When Si$_{\mathrm{N}}$ in GaN (gallium nitride) (charge 0, spin 1/2, about C1 symmetry, nucleus: N with 4 Ga at 1.93 to 1.97 Å, 3.26 Å from the atom with the most spin) is calculated with r2SCAN on HSE06 geometries (remark: in a test radical the isotropic part was over 25% off the all-electron value), the isotropic hyperfine parameter A$_{iso}$ of ¹⁴N is 13.3 MHz and the axial part b of the ¹⁴N hyperfine interaction (A∥ = a$_{iso}$ + 2b) is 3.93 MHz.
When the C$_{\mathrm{Si}}$–C$_{\mathrm{Si}}$ complex in β-Si$_{3}$N$_{4}$ (charge +1, spin 1/2, about Cs symmetry, nucleus: N with 3 Si at 1.73 to 1.74 Å, 2.79 Å from the atom with the most spin, mean of 2 alike) is calculated with hybrid DFT (HSE06), the isotropic hyperfine parameter A$_{iso}$ of ¹⁴N is 4.37 MHz, the axial part b of the ¹⁴N hyperfine interaction (A∥ = a$_{iso}$ + 2b) is 2.73 MHz, the ¹⁴N nuclear quadrupole coupling constant is -2.03 MHz, the nuclear quadrupole coupling asymmetry η is 0.22, the site spin magnetisation (Voronoi-cell integration) is 0.045 electrons and the integrated s spin density inside the atomic PAW sphere is 0.002 electrons.
When a vacancy of Al next to a vacancy of N in wurtzite AlN [P63mc] (charge +3, spin 3/2, about Cs symmetry, nucleus: N with 4 Al at 1.89 Å, 2.88 Å from the atom with the most spin, mean of 2 alike) is calculated with PBEsol on HSE06 geometries (remark: a state with opposed spins is lower; the ground state is unsure), the isotropic hyperfine parameter A$_{iso}$ of ¹⁴N is 0.89 MHz, the axial part b of the ¹⁴N hyperfine interaction (A∥ = a$_{iso}$ + 2b) is 1.14 MHz, the ¹⁴N nuclear quadrupole coupling constant is 0.38 MHz and the site spin magnetisation (Voronoi-cell integration) is 0.064 electrons.
We ran PBEsol on HSE06 geometries on Vac$_{\mathrm{B}}$ in h-BN [#194] (at the measured lattice, charge -1, spin 1, about D3h symmetry, nucleus: N with 3 B at 1.44 to 1.47 Å, 2.45 Å from the atom with the most spin, mean of 6 alike) and found that its isotropic hyperfine parameter A$_{iso}$ of ¹⁴N is 5.05 MHz, its axial part b of the ¹⁴N hyperfine interaction (A∥ = a$_{iso}$ + 2b) is 0.98 MHz, its ¹⁴N nuclear quadrupole coupling constant is 0.05 MHz and its site spin magnetisation (Voronoi-cell integration) is 0.031 electrons.
We ran r2SCAN on HSE06 geometries on the N$_{\mathrm{O}}$–N$_{\mathrm{O}}$ complex in monoclinic HfO$_{2}$ [#14] (charge +1, spin 1/2, on the O site with 3 Hf at a mean 2.08 Å and the O site with 3 Hf at a mean 2.08 Å, about C1 symmetry, nucleus: N with 1 N at 1.36 Å and 2 Hf at 2.10 to 2.19 Å, part of the defect and with the most spin) (remark: in a test radical the isotropic part was over 25% off the all-electron value) and found that its isotropic hyperfine parameter A$_{iso}$ of ¹⁴N is 42.7 MHz and its axial part b of the ¹⁴N hyperfine interaction (A∥ = a$_{iso}$ + 2b) is 30.7 MHz.
We ran PBEsol on HSE06 geometries on Cu on Si's site in Si2N2O [Cmc21] (charge -2, spin 1/2, about C1 symmetry, nucleus: N with 2 Si at 1.65 Å and 1 Cu at 1.89 Å, 1.89 Å from the atom with the most spin) and found that its isotropic hyperfine parameter A$_{iso}$ of ¹⁴N is 7.44 MHz, its axial part b of the ¹⁴N hyperfine interaction (A∥ = a$_{iso}$ + 2b) is 5.52 MHz, its ¹⁴N nuclear quadrupole coupling constant is -1.13 MHz and its site spin magnetisation (Voronoi-cell integration) is 0.112 electrons.
When N$_{\mathrm{i}}$ in 3C-SiC [#216] (3C polytype, charge 0, spin 1/2, about C2v symmetry, nucleus: N with 1 C at 1.38 Å and 2 Si at 1.70 Å, part of the defect, 1.38 Å from the atom with the most spin) is calculated with hybrid DFT (HSE06), the isotropic hyperfine parameter A$_{iso}$ of ¹⁴N is -2.41 MHz, the axial part b of the ¹⁴N hyperfine interaction (A∥ = a$_{iso}$ + 2b) is 4.33 MHz, the ¹⁴N nuclear quadrupole coupling constant is -4.32 MHz, the nuclear quadrupole coupling asymmetry η is 0.31, the site spin magnetisation (Voronoi-cell integration) is 0.068 electrons and the integrated p spin density inside the atomic PAW sphere is 0.039 electrons.